| Compound | Space group | System | observed | Theory | Result |
|---|---|---|---|---|---|
| Sr2BC2N2(CN) | Cm, no. 8 | - | - | DFT-r2SCAN | ρ_calc 2.91 g/cm³; decomposition energy (negative if stable) 468 meV/atom; cohesive energy E_c 5.62 eV atom⁻¹ |
| Ra2PI | R-3m, no. 166 | - | - | r2SCAN+rVV10 | ρ_calc 5.81 g/cm³; cohesive energy E_c 3.66 eV atom⁻¹ |
| BaNiF2 | Fm-3m, no. 225 | no spin | - | DFT-PBE | ρ_calc 5.83 g/cm³; cohesive energy E_c 3.89 eV atom⁻¹; density of states at the Fermi energy 2.18 per eV per atom |
| Cs2RaBaBr6 | Fm-3m, no. 225 | - | - | r2SCAN+rVV10 | ρ_calc 3.68 g/cm³; decomposition energy (negative if stable) 160 meV/atom; cohesive energy E_c 3.62 eV atom⁻¹ |
| CdV2O5Cl2 | P2_1/m, no. 11 | - | - | r2SCAN+rVV10 | ρ_calc 3.62 g/cm³; decomposition energy (negative if stable) 41 meV/atom; cohesive energy E_c 4.94 eV atom⁻¹ |
| LiMn8Ge3 | Cmcm, no. 63 | - | - | DFT-r2SCAN | ρ_calc 6.58 g/cm³; cohesive energy E_c 3.38 eV atom⁻¹; density of states at the Fermi energy 0.57 per eV per atom |
| Ca(N3)2 | Fd-3m, no. 227 | - | Ca(N3)2 (Fddd): density 2.2 g/cm³ | DFT-r2SCAN | ρ_calc 0.40 g/cm³; decomposition energy (negative if stable) 218 meV/atom; cohesive energy E_c 4.46 eV atom⁻¹ |
| NaRhGeO4 | P4122 | - | - | DFT-r2SCAN | ρ_calc 5.53 g/cm³; decomposition energy (negative if stable) -4 meV/atom; cohesive energy E_c 4.69 eV atom⁻¹ |
| BaMg2FeTe4I | I4/mcm, no. 140 | - | - | DFT-PBE | ρ_calc 5.37 g/cm³; decomposition energy (negative if stable) 306 meV/atom; cohesive energy E_c 2.94 eV atom⁻¹ |
| Mn(NH3)S | P2_1/m, no. 11 | - | - | r2SCAN+rVV10 | ρ_calc 2.18 g/cm³; decomposition energy (negative if stable) 2 meV/atom; cohesive energy E_c 3.67 eV atom⁻¹ |
| Nb2WBC | Cmcm, no. 63 | - | - | DFT-r2SCAN | ρ_calc 10.41 g/cm³; decomposition energy (negative if stable) 68 meV/atom; cohesive energy E_c 7.47 eV atom⁻¹; density of states at the Fermi energy 0.35 per eV per atom |
| Hf3Sn | Pm-3n, no. 223 | - | - | DFT-r2SCAN | ρ_calc 12.58 g/cm³; decomposition energy (negative if stable) 50 meV/atom; cohesive energy E_c 5.83 eV atom⁻¹; density of states at the Fermi energy 1.17 per eV per atom |